PBEsol + Boltzmann transport with a constant mean free path run on LaIrSi3 (I4mm), r2SCAN structure (remark: the same calculation in r2SCAN missed its lab check) finished: initial slope dρ_H/dB of the ordinary Hall resistivity for B ∥ a at 295 K (negative if electron-like) = 0.446 ×10⁻¹⁰ m³/C, low-field ordinary RH (295 K, H ∥ c) = 3.15 ×10⁻¹⁰ m³/C, orientation-averaged normal Hall coefficient at 295 K (low field, negative for n-type conduction) = 1.35 ×10⁻¹⁰ m³/C
LAK + Boltzmann transport with a constant relaxation time run on Cl1 Ga4 La3 (#140), DFT-r2SCAN optimised crystal structure (remark: the same calculation in r2SCAN missed its lab check on Hall coefficients for a constant mean free path; the mean Hall coefficient's sign depends on the scattering that is assumed) finished: initial slope dρ_H/dB of the ordinary Hall resistivity for B ∥ a at 295 K (negative if electron-like) = -1.42 ×10⁻¹⁰ m³/C, low-field ordinary RH (295 K, H ∥ c) = 18.7 ×10⁻¹⁰ m³/C, orientation-averaged normal Hall coefficient at 295 K (low field, negative for n-type conduction) = 5.29 ×10⁻¹⁰ m³/C
LAK + Boltzmann transport with a constant mean free path run on Mo3Sb7 (Im-3m), r2SCAN structure (remark: the same calculation in r2SCAN missed its lab check) finished: ordinary Hall coefficient R0 in the weak-field limit at 295 K (negative for electron-like carriers) = 1.37 ×10⁻¹⁰ m³/C
r2SCAN + SOC + Boltzmann transport with a constant relaxation time run on As1 Pb2 Pd3 (#36), crystal structure from r²SCAN, lattice constants ordered c < b < a (remark: the same calculation in r2SCAN missed its lab check on Hall coefficients for a constant mean free path) finished: initial slope dρ_H/dB of the ordinary Hall resistivity for B ∥ a at 295 K (negative if electron-like) = -4.16 ×10⁻¹⁰ m³/C, ordinary RH (B ∥ b, B → 0, 295 K) = -0.933 ×10⁻¹⁰ m³/C, low-field ordinary RH (295 K, H ∥ c) = -5.42 ×10⁻¹⁰ m³/C, orientation-averaged normal Hall coefficient at 295 K (low field, negative for n-type conduction) = -3.50 ×10⁻¹⁰ m³/C
r2SCAN + SOC + Boltzmann transport with a constant relaxation time run on Td-niobium iridium tetratelluride, r2SCAN-relaxed structure, a < b < c (remark: the same calculation in r2SCAN missed its lab check on Hall coefficients for a constant mean free path; without dispersion, so weakly bound layers or chains may lie too far apart; its Fermi surface is small, so slight doping could change this greatly; so anisotropic that a polycrystal's value can lie far from the mean) finished: initial slope dρ_H/dB of the ordinary Hall resistivity for B ∥ a at 295 K (negative if electron-like) = 290 ×10⁻¹⁰ m³/C, ordinary RH (B ∥ b, B → 0, 295 K) = 133 ×10⁻¹⁰ m³/C, low-field ordinary RH (295 K, H ∥ c) = -121 ×10⁻¹⁰ m³/C, orientation-averaged normal Hall coefficient at 295 K (low field, negative for n-type conduction) = 101 ×10⁻¹⁰ m³/C
PBEsol + Boltzmann transport with a constant mean free path run on Ir5 Sn7 (#107), DFT-r2SCAN optimised crystal structure (remark: the same calculation in r2SCAN missed its lab check) finished: initial slope dρ_H/dB of the ordinary Hall resistivity for B ∥ a at 295 K (negative if electron-like) = 11.1 ×10⁻¹⁰ m³/C, low-field ordinary RH (295 K, H ∥ c) = 9.52 ×10⁻¹⁰ m³/C, orientation-averaged normal Hall coefficient at 295 K (low field, negative for n-type conduction) = 10.6 ×10⁻¹⁰ m³/C
r2SCAN + SOC + Boltzmann transport with a constant relaxation time run on Hf2Al3 (Fdd2), r2SCAN structure, axes c < a < b (remark: the same calculation in r2SCAN missed its lab check on Hall coefficients for a constant mean free path) finished: initial slope dρ_H/dB of the ordinary Hall resistivity for B ∥ a at 295 K (negative if electron-like) = 3.59 ×10⁻¹⁰ m³/C, ordinary RH (B ∥ b, B → 0, 295 K) = 2.62 ×10⁻¹⁰ m³/C, low-field ordinary RH (295 K, H ∥ c) = 3.90 ×10⁻¹⁰ m³/C, orientation-averaged normal Hall coefficient at 295 K (low field, negative for n-type conduction) = 3.37 ×10⁻¹⁰ m³/C
r2SCAN + Boltzmann transport with a constant relaxation time run on Cd4 Pt2 Sr1 (#136), DFT-r2SCAN optimised crystal structure (remark: this method missed its lab check on Hall coefficients for a constant mean free path; a component's sign depends on the scattering that is assumed) finished: initial slope dρ_H/dB of the ordinary Hall resistivity for B ∥ a at 295 K (negative if electron-like) = 1.00 ×10⁻¹⁰ m³/C, low-field ordinary RH (295 K, H ∥ c) = 1.98 ×10⁻¹⁰ m³/C, orientation-averaged normal Hall coefficient at 295 K (low field, negative for n-type conduction) = 1.33 ×10⁻¹⁰ m³/C
LAK + Boltzmann transport with a constant relaxation time run on Pt2 Ta1 (#63), crystal structure from r²SCAN, lattice constants ordered c < b < a (remark: the same calculation in r2SCAN missed its lab check on Hall coefficients for a constant mean free path) finished: initial slope dρ_H/dB of the ordinary Hall resistivity for B ∥ a at 295 K (negative if electron-like) = 2.64 ×10⁻¹⁰ m³/C, ordinary RH (B ∥ b, B → 0, 295 K) = 0.835 ×10⁻¹⁰ m³/C, low-field ordinary RH (295 K, H ∥ c) = 2.20 ×10⁻¹⁰ m³/C, orientation-averaged normal Hall coefficient at 295 K (low field, negative for n-type conduction) = 1.89 ×10⁻¹⁰ m³/C
LAK + Boltzmann transport with a constant relaxation time run on O6 Re2 Sc1 (#14), crystal structure from r²SCAN, cell edges b, c, a in order of increasing length (remark: the same calculation in r2SCAN missed its lab check on Hall coefficients for a constant mean free path; so anisotropic that a polycrystal's value can lie far from the mean) finished: orientation-averaged normal Hall coefficient at 295 K (low field, negative for n-type conduction) = -6.22 ×10⁻¹⁰ m³/C
r2SCAN + Boltzmann transport with a constant relaxation time run on hafnium silicon telluride (#129), DFT-r2SCAN optimised crystal structure (remark: this method missed its lab check on Hall coefficients for a constant mean free path; without dispersion, so weakly bound layers or chains may lie too far apart; so anisotropic that a polycrystal's value can lie far from the mean) finished: initial slope dρ_H/dB of the ordinary Hall resistivity for B ∥ a at 295 K (negative if electron-like) = -1.56 ×10⁻¹⁰ m³/C, low-field ordinary RH (295 K, H ∥ c) = 0.992 ×10⁻¹⁰ m³/C, orientation-averaged normal Hall coefficient at 295 K (low field, negative for n-type conduction) = -0.712 ×10⁻¹⁰ m³/C
HSE06 + Boltzmann transport with a constant relaxation time run on CaCdSn (P-62m), r2SCAN structure (remark: the same calculation in r2SCAN missed its lab check on Hall coefficients for a constant mean free path; its Fermi surface is small, so slight doping could change this greatly; the mean Hall coefficient's sign depends on the scattering that is assumed) finished: initial slope dρ_H/dB of the ordinary Hall resistivity for B ∥ a at 295 K (negative if electron-like) = 118 ×10⁻¹⁰ m³/C, low-field ordinary RH (295 K, H ∥ c) = 11.0 ×10⁻¹⁰ m³/C, orientation-averaged normal Hall coefficient at 295 K (low field, negative for n-type conduction) = 82.6 ×10⁻¹⁰ m³/C
LAK + Boltzmann transport with a constant mean free path run on hexagonal Laves phase LuRe2, DFT-r2SCAN optimised crystal structure (remark: the same calculation in r2SCAN missed its lab check; the mean Hall coefficient's sign depends on the scattering that is assumed) finished: initial slope dρ_H/dB of the ordinary Hall resistivity for B ∥ a at 295 K (negative if electron-like) = -1.87 ×10⁻¹⁰ m³/C, low-field ordinary RH (295 K, H ∥ c) = 1.26 ×10⁻¹⁰ m³/C, orientation-averaged normal Hall coefficient at 295 K (low field, negative for n-type conduction) = -0.827 ×10⁻¹⁰ m³/C
r2SCAN + Boltzmann transport with electron-phonon scattering run on palladinite (palladium(II) oxide) (remark: this method missed its lab check on Hall coefficients for a constant mean free path; it has a gap, or nearly one, in some functional, so may be no metal) finished: initial slope dρ_H/dB of the ordinary Hall resistivity for B ∥ a at 295 K (negative if electron-like) = -2.81 ×10⁻¹⁰ m³/C, low-field ordinary RH (295 K, H ∥ c) = 60.6 ×10⁻¹⁰ m³/C, orientation-averaged normal Hall coefficient at 295 K (low field, negative for n-type conduction) = 18.3 ×10⁻¹⁰ m³/C, phonon-limited Hall mobility at 295 K from direction-averaged transport coefficients = 60 cm²/Vs
HSE06 + Boltzmann transport with a constant relaxation time run on NaCl-type lutetium monotelluride, DFT-r2SCAN optimised crystal structure (remark: the same calculation in r2SCAN missed its lab check on Hall coefficients for a constant mean free path; without dispersion, so weakly bound layers or chains may lie too far apart; the lattice has imaginary phonons at 295 K in one or more functionals) finished: ordinary Hall coefficient R0 in the weak-field limit at 295 K (negative for electron-like carriers) = -2.35 ×10⁻¹⁰ m³/C
r2SCAN + SOC + Boltzmann transport with a constant mean free path run on Al1 Hf1 Pt1 (#190), DFT-r2SCAN optimised crystal structure (remark: the same calculation in r2SCAN missed its lab check; so anisotropic that a polycrystal's value can lie far from the mean) finished: initial slope dρ_H/dB of the ordinary Hall resistivity for B ∥ a at 295 K (negative if electron-like) = 1.39 ×10⁻¹⁰ m³/C, low-field ordinary RH (295 K, H ∥ c) = 22.4 ×10⁻¹⁰ m³/C, orientation-averaged normal Hall coefficient at 295 K (low field, negative for n-type conduction) = 8.41 ×10⁻¹⁰ m³/C
LAK + Boltzmann transport with a constant relaxation time run on Au1 Ge1 Y1 (#186), DFT-r2SCAN optimised crystal structure (remark: the same calculation in r2SCAN missed its lab check on Hall coefficients for a constant mean free path; the mean Hall coefficient's sign depends on the scattering that is assumed; so anisotropic that a polycrystal's value can lie far from the mean) finished: initial slope dρ_H/dB of the ordinary Hall resistivity for B ∥ a at 295 K (negative if electron-like) = 234 ×10⁻¹⁰ m³/C, low-field ordinary RH (295 K, H ∥ c) = 249 ×10⁻¹⁰ m³/C, orientation-averaged normal Hall coefficient at 295 K (low field, negative for n-type conduction) = 239 ×10⁻¹⁰ m³/C
LAK + Boltzmann transport with a constant relaxation time run on Ga1 Pt3 (#127), DFT-r2SCAN optimised crystal structure (remark: the same calculation in r2SCAN missed its lab check on Hall coefficients for a constant mean free path; the mean Hall coefficient's sign depends on the scattering that is assumed) finished: initial slope dρ_H/dB of the ordinary Hall resistivity for B ∥ a at 295 K (negative if electron-like) = 1.18 ×10⁻¹⁰ m³/C, low-field ordinary RH (295 K, H ∥ c) = 2.92 ×10⁻¹⁰ m³/C, orientation-averaged normal Hall coefficient at 295 K (low field, negative for n-type conduction) = 1.76 ×10⁻¹⁰ m³/C
LAK + Boltzmann transport with a constant relaxation time run on B2 Ir5 Mg2 Ti1 (#127), DFT-r2SCAN optimised crystal structure (remark: the same calculation in r2SCAN missed its lab check on Hall coefficients for a constant mean free path; the mean Hall coefficient's sign depends on the scattering that is assumed; so anisotropic that a polycrystal's value can lie far from the mean) finished: initial slope dρ_H/dB of the ordinary Hall resistivity for B ∥ a at 295 K (negative if electron-like) = 4.54 ×10⁻¹⁰ m³/C, low-field ordinary RH (295 K, H ∥ c) = -12.2 ×10⁻¹⁰ m³/C, orientation-averaged normal Hall coefficient at 295 K (low field, negative for n-type conduction) = -1.05 ×10⁻¹⁰ m³/C
RPBE + Boltzmann transport with electron-phonon scattering run on IrTe2 (P-3m1) (remark: the same calculation in r2SCAN missed its lab check on Hall coefficients for a constant mean free path; without dispersion, so weakly bound layers or chains may lie too far apart) finished: initial slope dρ_H/dB of the ordinary Hall resistivity for B ∥ a at 295 K (negative if electron-like) = -0.319 ×10⁻¹⁰ m³/C, low-field ordinary RH (295 K, H ∥ c) = -2.01 ×10⁻¹⁰ m³/C, orientation-averaged normal Hall coefficient at 295 K (low field, negative for n-type conduction) = -0.883 ×10⁻¹⁰ m³/C, phonon-limited Hall mobility at 295 K from direction-averaged transport coefficients = 1.2 cm²/Vs
r2SCAN + SOC + Boltzmann transport with a constant mean free path run on Cd1 P1 Pt5 (#123), DFT-r2SCAN optimised crystal structure (remark: the same calculation in r2SCAN missed its lab check; a component's sign depends on the scattering that is assumed) finished: initial slope dρ_H/dB of the ordinary Hall resistivity for B ∥ a at 295 K (negative if electron-like) = 6.03 ×10⁻¹⁰ m³/C, low-field ordinary RH (295 K, H ∥ c) = 2.40 ×10⁻¹⁰ m³/C, orientation-averaged normal Hall coefficient at 295 K (low field, negative for n-type conduction) = 4.82 ×10⁻¹⁰ m³/C
r2SCAN + Boltzmann transport with a constant relaxation time run on TiAs2 (Pnnm), r2SCAN structure, axes c < a < b (remark: this method missed its lab check on Hall coefficients for a constant mean free path; so anisotropic that a polycrystal's value can lie far from the mean) finished: initial slope dρ_H/dB of the ordinary Hall resistivity for B ∥ a at 295 K (negative if electron-like) = -20.9 ×10⁻¹⁰ m³/C, ordinary RH (B ∥ b, B → 0, 295 K) = -4.77 ×10⁻¹⁰ m³/C, low-field ordinary RH (295 K, H ∥ c) = -45.4 ×10⁻¹⁰ m³/C, orientation-averaged normal Hall coefficient at 295 K (low field, negative for n-type conduction) = -23.7 ×10⁻¹⁰ m³/C
PBEsol + Boltzmann transport with a constant relaxation time run on rock-salt TaC (Fm-3m), r2SCAN structure (remark: the same calculation in r2SCAN missed its lab check on Hall coefficients for a constant mean free path) finished: ordinary Hall coefficient R0 in the weak-field limit at 295 K (negative for electron-like carriers) = -1.01 ×10⁻¹⁰ m³/C
HSE06 + Boltzmann transport with a constant relaxation time run on A15 Mo3Pt, DFT-r2SCAN optimised crystal structure (remark: the same calculation in r2SCAN missed its lab check on Hall coefficients for a constant mean free path; the lattice has imaginary phonons at 295 K in one or more functionals) finished: ordinary Hall coefficient R0 in the weak-field limit at 295 K (negative for electron-like carriers) = -1.80 ×10⁻¹⁰ m³/C